crystal & space group & case & theory & remark & result \\
\hline
non-crystalline In–Ga–Zn oxide with [In]:[Ga]:[Zn] = 3:2:1 & - & O vacancy holding one H (charge 0; as H on metal; the missing O was bonded to 1 In, 2 Ga and 1 Zn; nearest metals In at 1.8 Å, Ga at 2.0 Å, Zn at 2.2 Å, Ga at 2.5 Å and Ga at 3.5 Å) & r2SCAN meta-GGA & not checked against measurements; a learned potential made the glass; it may ionize in a larger cell; this form is never the stable one in HSE06 & In, Ga and H hyperfine-induced ESR width (SD of the full spectrum about its centre) 141.4 mT; second-moment width √M_2 of the full In, Ga and H ESR hyperfine envelope omitting the nucleus with the largest share of M_2 50.4 mT; spin participation ratio (as a fraction of a cell of about 170 atoms) 0.054 \\
isolated neutral S–Ge diatomic system & - & putative electronic ground state & scalar-relativistic r2SCAN & - & HOMO energy at 1.1 Å -4.64 eV; HOMO energy at 1.2 Å -5.07 eV; HOMO energy at 1.3 Å -5.49 eV; HOMO energy at 1.4 Å -5.87 eV; HOMO energy at 1.5 Å -6.21 eV; HOMO energy at 1.6 Å -6.49 eV \\
amorphous InGaZnO4 (cooled at 3 K/ps) & - & In atom (neighbours O at 2.08, 2.10, 2.13, 2.23 and 2.25 Å; nearest metal Ga at 3.21 Å; 2.32 Å from the defect) at an O vacancy (charge +1; the missing O was bonded to 3 In; nearest metals In at 1.8 Å, In at 2.3 Å, In at 2.4 Å, Ga at 2.9 Å and Ga at 3.5 Å) & HSE06 on r2SCAN geometries & not checked against measurements; a learned potential made the glass; it may ionize in a larger cell; this method's Ga and In couplings were 30 to 70% too small in two measured radicals; the isotropic part lacks core polarization; this form is never the stable one in HSE06 & A_iso(¹¹⁵In) 334 MHz; ¹¹⁵In A-tensor principal value (smallest by absolute value) 322 MHz; ¹¹⁵In hyperfine interaction along the principal axis of second-strongest coupling 325 MHz; principal value of A(¹¹⁵In) with the largest magnitude 355 MHz \\
α-gallia & - & substitutional Ag impurity at the Ga site (Ag_{Ga}) & DD-RSH-CAM & - & FWHM at room temperature of the luminescence from hole capture by a centre of charge -1 0.64 eV \\
an uncharged 180° domain wall in an SnS-type monolayer of GeS & - & started between two rows, two walls per 10 cells & GGA-PBEsol & not checked against measurements; the wall may be at a saddle, and functionals differ widely & DW energy E_DW (negative if the striped state is preferred) 62.64 meV/Å; wall width (from the steepest gradient between rows) 5.7 Å; ratio of the peak polar displacement between domain walls to that of the monodomain layer 0.98 \\
gas-phase addition Nb((CH3)3CN)(N(CH3)2)3 + H2 → NbH((CH3)3CNH)(N(CH3)2)3 & - & - & transition-state theory with Eckart tunneling on ωB97M-V//ωB97X-D3(BJ) & not checked against measurements; may be far slower at low pressure & log₁₀[k_∞(100 °C)/(cm³ molec⁻¹ s⁻¹)] -29.9; log₁₀[k_∞(200 °C)/(cm³ molec⁻¹ s⁻¹)] -26.2; log₁₀[k_∞(300 °C)/(cm³ molec⁻¹ s⁻¹)] -23.8; log₁₀[k_∞(400 °C)/(cm³ molec⁻¹ s⁻¹)] -22.0 \\
amorphous In-Ga-Zn oxide (In:Ga:Zn = 1:4:1) & - & O atom (neighbours Ga at 1.83 Å (which has 4 O), Ga at 1.89 Å (5 O), Zn at 2.16 Å (4 O); 2.3 Å from the defect) at an O vacancy holding two H (charge 0; as two H on metals; the missing O was bonded to 3 Ga; nearest metals Ga at 1.8 Å, Ga at 2.0 Å, Ga at 2.4 Å, Ga at 2.8 Å and Zn at 3.2 Å) & HSE06 ΔSCF on r2SCAN geometries & not checked against measurements; a learned potential made the glass & O 1s BE shift vs. mean O BE of the defect-free film -0.41 eV \\
body-centered cubic wolfram & - & Mo at a substitutional site (Mo_{W}) & r2SCAN meta-GGA & the same calculation in PBEsol missed its lab check & defect relaxation volume -0.3 Å³; slope of the defect formation energy versus biaxial strain in the (110) plane (tensile positive) 6 meV/%; strain coefficient of the formation energy for uniaxial stress along [100], tension positive 2 meV/% \\
the gas-phase abstraction Ga(CH3)3 + Cl → Ga(CH2)(CH3)2 + HCl & - & - & transition-state theory with Eckart tunneling on PBE0-D3(BJ)//ωB97X-D3(BJ) & overstated, as the saddle lies below the reactants; the pair may be trapped as a complex & log₁₀[k_∞(100 °C)/(cm³ molec⁻¹ s⁻¹)] -9.4; log₁₀[k_∞(200 °C)/(cm³ molec⁻¹ s⁻¹)] -9.3; log₁₀[k_∞(300 °C)/(cm³ molec⁻¹ s⁻¹)] -9.3; log₁₀[k_∞(400 °C)/(cm³ molec⁻¹ s⁻¹)] -9.3 \\
first transition state in the aqueous cleavage of the Si-C bond of Si(OH)3-CH3 (a cluster model of a low-k organosilicate) by H3PO4 & - & 3 further explicit waters, etchant at 1 mol/L, dissociative path; at this point: Si-C breaks and 2 H transfers & B3LYP-D4/C-PCM & - & internuclear distance of the scissile Si–C bond to the leaving group 1.998 Å; magnitude of the imaginary wavenumber 597 cm^-1 \\
antipolar Pbca phase of HfO₂ with Nd substituted on 6.25% of the cation sites and 1.56% of the O sites vacant for charge compensation & - & zero pressure, one Hf₃₀Nd₂O₆₃ SQS & DFT-LDA & not checked against measurements & shortest edge length of the pseudo-cubic unit cell 4.992 Å; intermediate pseudocubic lattice parameter 5.037 Å; longest cell edge in the pseudocubic setting 5.198 Å \\
a-In-Ga-O (cation ratio In:Ga = 1:1) & - & Ga atom (bonded to 4 O at 1.83 to 1.86 Å), defect-free, melt-quenched sample 1 & HSE06 on r2SCAN geometries & such values missed their lab check; a learned potential made the glass; the sign means little, as η is near 1 & ⁷¹Ga C_Q -18.1 MHz \\
diamond cubic elemental silicon & - & S at a substitutional site adjacent to S at a substitutional site (S_{Si}–S_{Si}), charge 0, atom: Si with 1 S at 2.30 Å and 3 Si at 2.33 to 2.35 Å, 2.3 Å from the defect & r2SCAN ΔSCF & such values missed their lab check; one k-point can split like atoms by about 0.3 eV; the frozen core may make Si's shifts 10 to 20% too large; less sure, as charge may have moved towards the hole & Si 2p core-electron binding energy shift (ΔCEBE) relative to the pristine lattice 0.35 eV; final-state contribution to the Si 2p core-level shift relative to the perfect crystal -0.35 eV \\
gaseous MoCl2(OH)⁺ & - & triplet, cation of: dichloro(hydroxo)molybdenum & B2GP-PLYP-D3(BJ)//ωB97X-D3(BJ) & the singlet is spin-contaminated, so the true gap is probably about twice this & E_el(S = 0) − E_el(S = 1) 0.27 eV \\
α-quartz silicon(IV) oxide & P3₂21, no. 154 & substitutional S impurity at the O site adjacent to a substitutional As impurity at the Si site (S_{O}–As_{Si}), charge -1, atom: As with 3 O at 1.82 to 1.99 Å and 1 S at 2.28 Å, part of the defect & r2SCAN meta-GGA & - & QTAIM atomic charge of As in the ground state 1.62 e \\
amorphous SiO2 on rutile SnO2(101) & - & O atom (bonded to 3 Sn at 2.04 to 2.11 Å; 5.7 Å into the rutile SnO2 from the interface) in a stack & r2SCAN ΔSCF on HSE06 geometries & atoms' shifts narrowly missed their lab check; one small model of the interface & core-level O 1s binding-energy shift (relative to the mean line inside the rutile SnO2) -0.20 eV \\
Al(CH₃)₂ClF* + TiF₃* → Ti(CH₃)F₃* + Al(CH₃)ClF* step on the (110) surface of Al₃Ti with Al termination & - & - & harmonic transition-state theory on RPBE//rev-vdW-DF2 & a lower minimum lies just before the saddle & common logarithm of the rate constant of the forward reaction in s⁻¹ per site, at 200 °C and unit coverages -2.3; common logarithm of the rate constant of the forward reaction in s⁻¹ per site, at 300 °C and unit coverages 0.3; common logarithm of the rate constant of the forward reaction in s⁻¹ per site, at 400 °C and unit coverages 2.1 \\
Zn at the Cu/TaN coincidence phase boundary, (111) plane of Cu against the N-terminated (0001) plane of WC-type TaN & - & area per solute 0.66 nm², supercell with 4:3 surface cells, rotation angle 30°, in-plane strains in TaN of -0.6% and -0.6% & r2SCAN meta-GGA & this method missed its lab check; an idealized interface, with no sites tried inside the TaN; the fracture surfaces are metastable & effect of solute on work of separation, per solute atom, Rice-Wang (positive = cohesion-enhancing, negative = embrittling), Cu-side fracture surface carrying the solute -0.20 eV; W_sep(segregated) − W_sep(clean), solute on the Cu free surface -0.05 J/m² \\
gaseous MgF(NH2) & - & name: amidofluoromagnesium & B2GP-PLYP-D3(BJ)//ωB97X-D3(BJ) & not checked against measurements & vertical ionization potential 9.22 eV; IP_ad 8.95 eV; vertical electron affinity 0.10 eV; EA_adiab 0.42 eV; VDE of the anion 1.02 eV \\
cleavage of the Si-N bond in SiF₃-NHSiH₃ (Si3N4 cluster model) by aqueous HF in the presence of acetic acid & - & with 3 extra water molecules treated explicitly, 1 mol L⁻¹ preassembled etchant, via an associative pathway & ωB97M-V/SMD//B3LYP-D4 & this method missed its lab check & relative electronic energy of the pre-reactive complex (separated reactants set to zero) -34.2 kJ mol⁻¹; electronic energy ΔE of transition state 1 (hydrogen transfer and Si–F bond formation) referenced to the free reactants -30.1 kJ mol⁻¹; electronic energy of INT1 (adduct) relative to the isolated reactants -71.9 kJ mol⁻¹; electronic energy of the second transition state (2 hydrogen transfers) with respect to the isolated reactants -51.9 kJ mol⁻¹; INT2 (adduct) electronic energy relative to infinitely separated reactants -91.0 kJ mol⁻¹; electronic energy change from the separated reactants to the third transition state, in which a new Si–O bond is formed -82.1 kJ mol⁻¹ \\
isolated neutral Be–Ru diatomic system & - & most stable electronic state found, E = 0 for the dissociated atoms & scalar-relativistic Hartree-Fock & not checked against measurements & E_int at R = 0.4 Å 729.4 eV; E_int at R = 0.45 Å 524.7 eV; E_int at R = 0.5 Å 386.8 eV; E_int at R = 0.6 Å 223.1 eV; E_int at R = 0.7 Å 134.3 eV; E_int at R = 0.8 Å 81.69 eV \\
Se-substitutional Sn in freestanding ML 1T-PtSe₂ & - & - & r2SCAN+rVV10 & not checked against measurements & formation energy when neutral (from α-Sn and solid Se) 1.52 eV \\
gas-phase dissociative ionization e⁻ + CH2FCH=CH2 → CH2FCHCH⁺ (rearranged) + H + 2 e⁻ & - & parent molecule: 3-fluoropropene & ωB97M-V//ωB97X-D3(BJ) & - & thermochemical onset at 0 K 12.56 eV \\
disilicon dinitride oxide & Cmc2₁, no. 36 & substitutional Hf impurity at the Si site (Hf_{Si}) & r2SCAN with HSE06 band edges & - & maximum stable charge state 1 e; lowest stable charge state -2 e \\